Calculated properties

crystal  space group  theory  ε1 at 633 nm  Im(ε) at 633 nm
monoclinic Co3 Rh1 Te8  C2/m  r2SCAN+rVV10  3.0  21
Sc6SnSe5  C2/m  r²SCAN  4.5  9.4
LuRu2Si2  I4/mmm  r²SCAN  5.9  15
tetragonal Mg5 Sc4 Zr1  P4/mmm  r²SCAN  -2.8  21
rhombohedral B2 Rh7 Sr3  R-3m  r²SCAN  -8.3  14
FeNi2  Cmcm  r²SCAN  -9.0  26
tetragonal Au1 Ge1 Pd2 Sr1  P4/nmm  r²SCAN  -5.3  19
cubic Au1 Fe4 Zr1  F-43m  r²SCAN  -5.8  26
monoclinic Ir1 Nb1 Si1  P21/m  r²SCAN  10  30
orthorhombic Hf5 Sc1 Zr2  Fmm2  r²SCAN  5.9  26
Ba2Pd6AsP  R-3m  r²SCAN  3.0  15
rhombohedral Fe3 Mn1 Ta2  R-3m  r²SCAN  1.7  35
monoclinic Ag3 Mg2 Zn2  C2/m  r²SCAN  -10  20
monoclinic C3 O2 Zr6  C2/m  r²SCAN  -4.2  14
cubic Ge2 H1 Ni6  Fm-3m  r²SCAN  -16  24
tetragonal Fe4 Ga1  I4/m  r²SCAN  -2.7  16